DFT results

Calculations on C16H16BFeP (P-1) with r2SCAN+rVV10 yield an electron effective mass mn* (density of states) of 11 m_0, an electron effective density of states (Nc) at 300 K of 8.8e+20 cm^-3, an energy distance from the lowest conduction band to the next of 0.01 eV, a hole DOS mass mdh of 15 m_0, an effective DOS Nv (T = 300 K) of 1.5e+21 cm^-3 and a valence-band separation Ev1 − Ev2 of 0.01 eV.
With r2SCAN, we obtain for Ba3PuZr2O9 (P-3m1) an electron effective mass mn* (density of states) of 16 m_0, an electron effective density of states (Nc) at 300 K of 1.7e+21 cm^-3, a separation between the lowest conduction band and the next one of the same spin of 0.45 eV, a hole DOS mass mdh of 16 m_0, an effective DOS Nv (T = 300 K) of 1.6e+21 cm^-3 and a splitting between the top valence band and the next same-spin band of 0.12 eV.
With r2SCAN+rVV10, we obtain for C6H14Cl2N2O2Zn (P-1) an electron effective mass mn* (density of states) of 8.8 m_0, an electron effective density of states (Nc) at 300 K of 6.6e+20 cm^-3, an energy distance from the lowest conduction band to the next of 0.01 eV, a valence-band hole effective mass of 19 m_0, a hole DOS mass mdh of 15 m_0 and an effective DOS Nv (T = 300 K) of 1.5e+21 cm^-3.
With r2SCAN, we obtain for EuB12H12 (P31c) an electron effective mass mn* (density of states) of 7.0 m_0, an electron effective density of states (Nc) at 300 K of 4.6e+20 cm^-3, a separation between the lowest conduction band and the next one of the same spin of 0.00 eV, an energy of the opposite-spin conduction band minimum above the CBM of 0.26 eV and a splitting between the top valence band and the next same-spin band of 0.00 eV.
Calculations on Rb2MoOBr5 (I4mm) with r2SCAN+U+rVV10 yield an electron effective mass mn* (density of states) of 5.3 m_0, an electron effective density of states (Nc) at 300 K of 3e+20 cm^-3, a separation between the lowest conduction band and the next one of the same spin of 0.00 eV, a valence-band hole effective mass of 1.3 m_0, a hole DOS mass mdh of 3.4 m_0 and an effective DOS Nv (T = 300 K) of 1.6e+20 cm^-3.
Calculations on K2Mg(NH2)4 (P21/c) with r2SCAN yield an electron effective mass mn* (density of states) of 0.47 m_0, an electron effective density of states (Nc) at 300 K of 8e+18 cm^-3, an energy distance from the lowest conduction band to the next of 0.88 eV, a valence-band hole effective mass of 9.8 m_0, a hole DOS mass mdh of 13 m_0 and an effective DOS Nv (T = 300 K) of 1.2e+21 cm^-3.
With r2SCAN, we obtain for strontium gallate (SrGa2O4) (P21) an electron effective mass mn* (density of states) of 0.38 m_0, an electron effective density of states (Nc) at 300 K of 5.8e+18 cm^-3, an energy distance from the lowest conduction band to the next of 2.07 eV, a valence-band hole effective mass of 6.4 m_0, a hole DOS mass mdh of 5.6 m_0 and an effective DOS Nv (T = 300 K) of 3.3e+20 cm^-3.
Calculations on FeGa2S4 (P-3m1) with r2SCAN+rVV10 yield an electron effective mass mn* (density of states) of 7.6 m_0, an electron effective density of states (Nc) at 300 K of 5.3e+20 cm^-3, a separation between the lowest conduction band and the next one of the same spin of 0.00 eV, a valence-band hole effective mass of 6.2 m_0, a hole DOS mass mdh of 9.3 m_0 and an effective DOS Nv (T = 300 K) of 7.1e+20 cm^-3.
Calculations on TlFe3F9 (Amm2) with r2SCAN+U yield an electron effective mass mn* (density of states) of 31 m_0, an electron effective density of states (Nc) at 300 K of 4.4e+21 cm^-3, a separation between the lowest conduction band and the next one of the same spin of 0.00 eV, a hole DOS mass mdh of 33 m_0, an effective DOS Nv (T = 300 K) of 4.8e+21 cm^-3 and a splitting between the top valence band and the next same-spin band of 2.02 eV.
With r2SCAN+rVV10, we obtain for C10H5ClF2N2OS (P-1) an electron effective mass mn* (density of states) of 6.6 m_0, an electron effective density of states (Nc) at 300 K of 4.3e+20 cm^-3, an energy distance from the lowest conduction band to the next of 0.06 eV, a valence-band hole effective mass of 5.9 m_0, a hole DOS mass mdh of 9.8 m_0 and an effective DOS Nv (T = 300 K) of 7.7e+20 cm^-3.
With r2SCAN, we obtain for KBS2 (R-3c) an electron effective mass mn* (density of states) of 8.5 m_0, an electron effective density of states (Nc) at 300 K of 6.2e+20 cm^-3, an energy distance from the lowest conduction band to the next of 0.00 eV, a valence-band hole effective mass of 1.3 m_0, a hole DOS mass mdh of 1.5 m_0 and an effective DOS Nv (T = 300 K) of 4.8e+19 cm^-3.
Calculations on LaYCu2O2S2 (P4mm) with r2SCAN yield an electron effective mass mn* (density of states) of 0.45 m_0, an electron effective density of states (Nc) at 300 K of 7.5e+18 cm^-3, an energy distance from the lowest conduction band to the next of 0.08 eV, a valence-band hole effective mass of 1.2 m_0, a hole DOS mass mdh of 2.5 m_0 and an effective DOS Nv (T = 300 K) of 1e+20 cm^-3.
With r2SCAN, we obtain for Na2Y2B2TeO10 (P21/c) an electron effective mass mn* (density of states) of 0.73 m_0, an electron effective density of states (Nc) at 300 K of 1.6e+19 cm^-3, an energy distance from the lowest conduction band to the next of 0.57 eV, a valence-band hole effective mass of 15 m_0, a hole DOS mass mdh of 19 m_0 and an effective DOS Nv (T = 300 K) of 2e+21 cm^-3.
With r2SCAN, we obtain for Ag4GeO5 (I4) an electron effective mass mn* (density of states) of 0.52 m_0, an electron effective density of states (Nc) at 300 K of 9.4e+18 cm^-3, an energy distance from the lowest conduction band to the next of 0.57 eV, a valence-band hole effective mass of 1.3 m_0, a hole DOS mass mdh of 8.3 m_0 and an effective DOS Nv (T = 300 K) of 6e+20 cm^-3.
With r2SCAN, we obtain for AuO (P21/c) an electron effective mass mn* (density of states) of 3.0 m_0, an electron effective density of states (Nc) at 300 K of 1.3e+20 cm^-3, an energy distance from the lowest conduction band to the next of 1.14 eV, a valence-band hole effective mass of 0.86 m_0, a hole DOS mass mdh of 0.98 m_0 and an effective DOS Nv (T = 300 K) of 2.4e+19 cm^-3.
Calculations on Cs3MnF7 (P4/mbm) with r2SCAN+U yield an electron effective mass mn* (density of states) of 18 m_0, an electron effective density of states (Nc) at 300 K of 2e+21 cm^-3, a separation between the lowest conduction band and the next one of the same spin of 0.00 eV, an energy of the opposite-spin conduction band minimum above the CBM of 0.63 eV, a valence-band hole effective mass of 3.1 m_0 and a hole DOS mass mdh of 16 m_0.